Computed values

Within vdW-DF2, the Br2/TiN(100) adsorption system with a bare substrate (coverage 0.86 per nm², reacted: split into 2 × Br (on Ti), 1 Br-Br bond opened) is found to have a shortest bond from adsorbate Br to surface Ti of 2.54 Å.